First-principles data

Experimentally, unstrained MoN (hexagonal) has a density of 9.2 g/cm³ (298 K).
Task: estimate the DFT-r2SCAN result for MoN in No. 194 (+2.4% biaxial strain parallel to (112̄0)).
Answer: lattice constant a 2.887 Å, c 11.66 Å, density 8.845 g/cm3, mean nearest-neighbour distance 2.171 Å, min. Mo–1NN distance 2.147 Å and first-shell Mo bond distance (max.) 2.258 Å

Task: estimate the DFT-r2SCAN result for ordered Cd₀.₂Zn₀.₈S₀.₂Te₀.₈ in No. 82.
Answer: density 5.507 g/cm3, mean nearest-neighbour distance 2.528 Å, lattice constant a 9.557 Å, c 6.051 Å and avg. NN distance at the Cd site (4 neighbors) 2.803 Å

Task: estimate the DFT-PBEsol result for Ta₅V₃ in No. 123.
Answer: C33 285.0 GPa, C44 46.47 GPa, VRH Poisson's ratio 0.384, vL (polycrystal) 4.417 km/s, isotropic aggregate VS 1.919 km/s and Debye temperature ΘD from the average sound velocity 256.5 K

Task: estimate the DFT (LDA) result for CuPtMg₂ in No. 65 (using the Mg₂PtPd cell parameters) (remark: doubtful).
Answer: mean Fermi velocity ⟨vF⟩ 8.156 10⁵ m/s

Q: What does r²SCAN+SOC give for ordered PbCdS₁.₅Te₀.₅ in No. 6 (uniaxially strained by +4.5% along [010], zero transverse strain)?
A: The computed bandgap energy is 1.0 eV.

Q: What does SevenNet-l3i5 (machine-learned potential) give for ordered In₀.₆Al₀.₄As₀.₂Sb₀.₈ in No. 160?
A: The heat of formation is -0.2 eV/atom.

Task: estimate the DFT-PBEsol result for ErTlTe₂ in No. 166 (remark: not the ground state).
Answer: mean Fermi velocity ⟨vF⟩ 0.630 10⁵ m/s, spin polarization near EF -87.63 % and highest spin moment of any atom 2.615 μB

Task: estimate the HSEsol+SOC result for Pt₄Nb in No. 87.
Answer: near-Fermi-level density of states (DOS, window half-width ≈ 0.4 eV) 0.672 states/eV per atom

Task: estimate the DFT-PBEsol result for CaScPt2 in Amm2.
Answer: V/N 20 A^3/atom

Q: What does DFT-PBEsol give for Al₂V in No. 191?
A: The V/N is 14 A^3/atom.

Task: estimate the DFT-PBEsol result for ScK₂CsP₂O₈ in No. 164 (under uniaxial strain of -2.4% in the [112̄0] direction).
Answer: lowest zone-centre optic mode frequency (negative when imaginary) 36.23 1/cm, ε∞ (isotropic average) 3.059 and directionally averaged long-wavelength refractive index 1.749

Task: estimate the rMS-RPBEl result for Co₂Ru₃Mo in No. 187.
Answer: heat of formation 0.2 eV/atom

Task: estimate the optB88-vdW result for GaPd₃Mg₂ in No. 164.
Answer: near-Fermi-level density of states (DOS, window half-width ≈ 0.2 eV) 0.395 states/eV per atom

Q: What does PET-MAD-S 1.6 (machine-learned potential) give for TiCs₂Se₃ in No. 63 (+1% biaxial strain parallel to (010))?
A: The V/N is 36 A^3/atom.

Task: estimate the DFT-HSE06 result for ordered LaAg₃Al₀.₅Ga₁.₅ in No. 187 (using the Sr₂Ag₆AlGa₃ cell parameters).
Answer: computed bandgap energy 0.0 eV

Q: What does DFT-HSE06 give for Fe₃Cd₂Si in No. 166 (+2.4% biaxial strain parallel to (0001)) (remark: doubtful)?
A: The strain-induced change in total energy is 11.94 meV/atom.

Q: What does r²SCAN+D3(BJ) give for V₃NbO₁₀ in No. 6?
A: The V/N is 13 A^3/atom.

Task: estimate the DFT-PBEsol result for CaKI₂Br in No. 1 (+1% biaxial strain parallel to (001)) (remark: without LO-TO splitting).
Answer: highest phonon wavenumber at q = 0 (without LO–TO splitting) 198 1/cm

Q: What does DFT-r2SCAN give for IrB in Immm?
A: The V/N is 11 A^3/atom.

Task: estimate the DFT-PBEsol result for Sr₄As in No. 221 (remark: doubtful).
Answer: λe-ph 0.280 and electron mean free path at 300 K 3.348 nm

Task: estimate the WC result for InTi₂YC in No. 123 (using the ScTi₂InC cell parameters).
Answer: near-Fermi-level density of states (DOS, window half-width ≈ 0.2 eV) 0.651 states/eV per atom

Q: What does DFT-r2SCAN give for MnTi₄Hf in No. 12 (-2.4% biaxial strain parallel to (001))?
A: The V/N is 16 A^3/atom.

Task: estimate the DFT (LDA) result for MoSi2-type Ti2Pd in I4/mmm (-2.25% uniaxial strain along [100], other dimensions held) (remark: without LO-TO splitting).
Answer: highest phonon wavenumber at q = 0 (without LO–TO splitting) 332 1/cm

Task: estimate the OFR2 result for BiFe₂NaO₆ in No. 146.
Answer: near-Fermi-level density of states (DOS, window half-width ≈ 0.4 eV) 0.321 states/eV per atom, spin polarization near EF -18.43 % and highest spin moment of any atom 3.256 μB